We ran GGA-PBEsol on Li2 O4 Rh1 Sc1 (P-3m1, no. 164) (pressure: 2.5 GPa) and found that its lattice constant a is 3.145 Å, its lattice constant c is 11.00 Å, its density is 3.978 g/cm³, its mean distance to the nearest neighbour is 1.832 Å, its shortest distance from O to its first shell of neighbours is 1.750 Å and its longest distance from O to its first shell of neighbours is 1.754 Å. We ran GGA-PBEsol on Br2 In1 K1 (P-3m1, no. 164) and found that its lowest optical phonon at the zone centre (negative if imaginary) is 38.84 cm⁻¹. When wurtzite GaP (ε_biax = +3% in the (11-20) plane) is calculated with GGA-PBEsol, the lowest optical phonon at the zone centre (negative if imaginary) is 79.02 cm⁻¹. We ran GGA-PBE on NbP (I41md) and found that its volume is 16.0 Å³ per atom. When O5 Ta2 (Pmm2, no. 25) (ε_biax = +3.6% in the (001) plane) is calculated with PBE0@PBE, the theoretical band gap is 4.27 eV. In experiments on unstrained O5 Ta2 (phase not stated), the band gap is 4.0 eV (approximate). We ran DFT-LDA on ordered W0.5Mo0.5N (P3m1, no. 156) (P3m1 chemical order, 6% hetero-pairs) and found that its theoretical band gap is 0.00 eV. We ran SevenNet-l3i5+D3(BJ) (machine-learned potential) on Hf1 N8 Si5 (R-3m, no. 166) (remark: without LO-TO splitting) and found that its highest zone-center phonon is 942 cm⁻¹. We ran GGA-PBE on TiTaO4 (I41md) and found that its density of states within about 0.4 eV of the Fermi level is 0.453 states/eV per atom, its spin polarisation near the Fermi level is 63.67 %, its largest spin moment on one atom is 0.674 μB and its energy relative to the Cmc21 structure is -151.9 meV/atom. We ran PET-OMAD-S+D3(BJ) (machine-learned potential) on Al3 In5 N4 P4 (P3m1, no. 156) (+3% (0001) biaxial strain, out-of-plane dimension fixed) and found that its energy relative to the unstrained cell is 20.07 meV/atom and its mean in-plane stress, positive in tension is 5.627 GPa. We ran r²SCAN on As2 Se3 (C2/m, no. 12) (+2% (100) biaxial strain, out-of-plane dimension fixed) and found that its theoretical smallest direct gap is 0.789 eV. Experiment gives unstrained As2 Se3 (phase not stated) a smallest direct gap of 2.2 eV (single crystal, optical absorption and photoconduction). When Ge1 In1 Sc1 Se4 (I-4m2, no. 119) (ε = -3% along [001], all other strain components zero) is calculated with GGA-PBEsol, the mean distance to the nearest neighbour is 2.645 Å, the shortest distance from In to its first shell of neighbours is 2.699 Å and the longest distance from In to its first shell of neighbours is 2.737 Å. We ran GGA-PBEsol on Al3 Ir1 Rh2 (C2/m, no. 12) (ε_biax = -1.2% in the (001) plane) and found that its lattice constant a is 8.332 Å, its lattice constant b is 5.879 Å, its lattice constant c is 6.709 Å, its density is 10.19 g/cm³, its mean distance to the nearest neighbour is 2.548 Å and its shortest distance from Rh to its first shell of neighbours is 2.548 Å. We ran GGA-PBE on Zr3TiO8 (Amm2) (-1.5% uniaxial strain along [100], other dimensions held) (remark: doubtful) and found that its electron effective mass is 2.46 electron masses. We ran GGA-PBEsol on hexagonal diamond Si (ε = +2.4% along [1-100], all other strain components zero) and found that its mean distance to the nearest neighbour is 2.365 Å, its shortest distance from Si to its first shell of neighbours is 2.365 Å and its longest distance from Si to its first shell of neighbours is 2.381 Å. We ran r²SCAN+rVV10 on MnFePt2 (I-4m2) and found that its volume is 14.2 Å³ per atom. When Sn3ZrS4Se4 (P-3m1) is calculated with r²SCAN+D3(BJ), the hole mass (harmonic mean over directions) is 0.579 m_e.